DFT (r2SCAN) gives BaCsO6Zr2 (space group Fm-3m) a formation energy of -3.04 eV atom⁻¹.
r2SCAN+rVV10 predicts that Pt3Rh4Se13 (space group P-3) has a formation energy of -0.46 eV atom⁻¹.